First-principles data

compound; space group; case; functional; electron affinity [eV]
GaBSb2; R3m; (11-20) face, 8.0 Å slab; DFT (r2SCAN); 4.33